Calculated properties

When Ba2Cd2In (Immm) is calculated with PBEsol, the lowest optical phonon at the zone centre (negative if imaginary) is 39.40 cm⁻¹, the electron-phonon coupling constant λ is 0.870 and the electrons' mean free path at 300 K is 2.456 nm.
When tetragonal RuSrO3 (I4/mcm, #140) (uniaxial [001] strain of +1%) is calculated with mBEEF, the density of states within about 0.2 eV of the Fermi level is 0.245 states/eV per atom, the spin polarisation near the Fermi level is -96.43 %, the largest spin moment on one atom is 1.406 μB, the energy relative to the unstrained cell is 0.699 meV/atom and the uniaxial stress, positive in tension is 2.258 GPa. In the lab, unstrained RuSrO3 (perovskite, Pnma) shows an ordered moment of 1.4 μB (for Ru, neutron diffraction).
When orthorhombic MoWTi2S2Se6 (Pmm2, #25) ((010)-plane biaxial strain: +2%, cell clamped out of plane) is calculated with v2-sregTM, the density of states within about 0.4 eV of the Fermi level is 0.560 states/eV per atom.
We ran PBEsol+D3(BJ) on tetragonal AlCs2Cl5 (P4/mmm, #123) and found that its volume is 29.6 Å³/atom.
We ran r2SCAN+D4 on Rb4SeS5 (Cm) and found that its hole mass (harmonic mean over directions) is 2.854 m_e.
We ran r2SCAN on cubic Ti3Si (Pm-3n, #223) (at the lattice parameters of V3Si) and found that its density of states within about 0.2 eV of the Fermi level is 1.107 states/eV per atom.
When orthorhombic TaZrMg (Cmme, #67) is calculated with r2SCAN, the computed band gap is 0.00 eV.
We ran MACE-MPA-0 (machine-learned potential) on orthorhombic Hg3GaNi2Co2 (Fmmm, #69) and found that its volume is 15.0 Å³/atom.